Computed values

Calculations on Bi8Se3S (space group P3m1) (+1.6% uniaxial strain along [0001]) with GFN1-xTB (tight binding) (remark: doubtful: it relaxed to a cell whose proportions differ from the given one's by over 8%) yield a strain energy of 0.532 meV atom⁻¹ and a tension-positive uniaxial stress of 0.456 GPa.
Calculations on WMoSe4 (space group P-3m1) (+3% biaxial strain in the (0001) plane) with PBE+D3(BJ) yield a strain energy of 23.34 meV atom⁻¹ and a half-trace of the in-plane stress tensor (compression negative) of 6.104 GPa.
With DFT (PBE), we obtain for LaYPt4Ga4 (space group P4mm) (+1% biaxial strain in the (001) plane) (remark: doubtful: it includes the strain energy of another functional's geometry) a strain energy of -3.186 meV atom⁻¹.
With DFT (PBEsol), we obtain for B1 CsF (+2% biaxial strain in the (001) plane) a strain energy of 3.124 meV atom⁻¹ and a half-trace of the in-plane stress tensor (compression negative) of 0.932 GPa.
With DFT (PBE), we obtain for NaBiS2 (space group R-3m) (-1.5% biaxial strain in the (0001) plane, other dimensions held) a strain energy of 4.273 meV atom⁻¹ and a half-trace of the in-plane stress tensor (compression negative) of -1.785 GPa.
With MACE-MPA-0 (machine-learned potential), we obtain for LaRu3As2 (space group P6/mmm) (+0.8% biaxial strain in the (0001) plane) a strain energy of 1.816 meV atom⁻¹ and a half-trace of the in-plane stress tensor (compression negative) of 2.029 GPa.
With PET-OMat-S (machine-learned potential), we obtain for Ga5AlP3As3 (space group Pmm2) (+2% uniaxial strain along [001], other dimensions held) a strain energy of 2.983 meV atom⁻¹ and a tension-positive uniaxial stress of 2.131 GPa.
Calculations on zinc-blende CdSe (+3% uniaxial strain along [001], other dimensions held) with vdW-DF-C09 yield a strain energy of 5.004 meV atom⁻¹ and a tension-positive uniaxial stress of 1.839 GPa.
With DFT (PBEsol), we obtain for Sc3In2N5 (space group C2/m) (+0.5% uniaxial strain along [001]) a strain energy of 0.260 meV atom⁻¹ and a tension-positive uniaxial stress of 1.649 GPa.
With PBEsol+D3(BJ), we obtain for a 2D sheet of Bi2Se2Te (+0.75% biaxial strain in its plane) a strain energy of 0.634 meV atom⁻¹ and an average in-plane stress (tensile positive) of 0.593 N/m.
Calculations on Pb3Ti2SnO9 (space group P4mm) (-1.6% biaxial strain in the (001) plane) with r2SCAN meta-GGA yield a strain energy of 0.757 meV atom⁻¹ and a half-trace of the in-plane stress tensor (compression negative) of -0.613 GPa.
With DFT-LDA, we obtain for Li2TaNbO6 (space group R-3) (+1.2% biaxial strain in the (0001) plane) a strain energy of 2.316 meV atom⁻¹ and a half-trace of the in-plane stress tensor (compression negative) of 3.005 GPa.
With PBEsol+D3, we obtain for NaLiMg2F6 (space group Amm2) (-2% biaxial strain in the (100) plane) a strain energy of 3.657 meV atom⁻¹ and a half-trace of the in-plane stress tensor (compression negative) of -3.085 GPa.
With PBE+D3(BJ), we obtain for wurtzite GaP (space group P63mc) (+1.5% biaxial strain in the (11-20) plane) a strain energy of 5.087 meV atom⁻¹ and a half-trace of the in-plane stress tensor (compression negative) of 2.651 GPa.
Calculations on In6PAs4Sb (space group Pm) (-1% biaxial strain in the (001) plane) with DFT (PBE) yield a strain energy of 1.948 meV atom⁻¹ and a half-trace of the in-plane stress tensor (compression negative) of -1.042 GPa.
Calculations on β-cristobalite SiO2 (space group I-42d) (+1% biaxial strain in the (001) plane, other dimensions held) with PET-OMAD-S (machine-learned potential) yield a strain energy of 0.419 meV atom⁻¹ and a half-trace of the in-plane stress tensor (compression negative) of 0.451 GPa.
With DFT-LDA, we obtain for SnSi3C4 (space group P-43m) (-0.5% uniaxial strain along [111]) a strain energy of 0.416 meV atom⁻¹ and a tension-positive uniaxial stress of -2.377 GPa.
Calculations on InGa2AlSe6 (space group R3) (-2% uniaxial strain along [0001]) with DFT-LDA yield a strain energy of 2.739 meV atom⁻¹ and a tension-positive uniaxial stress of -1.960 GPa.
With DFT (PBEsol), we obtain for HgB2TiO6 (space group R-3) (+1.5% biaxial strain in the (0001) plane, other dimensions held) a strain energy of 5.461 meV atom⁻¹ and a half-trace of the in-plane stress tensor (compression negative) of 5.978 GPa.
With SevenNet-0+D3(BJ) (machine-learned potential), we obtain for ZnSnF6 (space group Pm) (+2% biaxial strain in the (100) plane) a strain energy of 2.841 meV atom⁻¹ and a half-trace of the in-plane stress tensor (compression negative) of 1.655 GPa.
With MACE-MPA-0 (machine-learned potential), we obtain for Bi2AlFeO6 (space group R3) (-1.5% uniaxial strain along [0001]) (remark: not the ground state) a strain energy of 1.349 meV atom⁻¹ and a tension-positive uniaxial stress of -2.327 GPa.
With PET-OMat-S+D3(BJ) (machine-learned potential), we obtain for AlBN2 (space group P-4m2) (-1.2% biaxial strain in the (001) plane) a strain energy of 3.700 meV atom⁻¹ and a half-trace of the in-plane stress tensor (compression negative) of -6.276 GPa.
Calculations on In3GaP3As (space group R3m) (+2% biaxial strain in the (0001) plane) with DFT (PBEsol) yield a strain energy of 7.894 meV atom⁻¹ and a half-trace of the in-plane stress tensor (compression negative) of 2.531 GPa.
Calculations on Co5Pt2Cu (space group P3m1) (+1.5% biaxial strain in the (0001) plane) with DFT (PBEsol) (remark: doubtful) yield a strain energy of 7.895 meV atom⁻¹.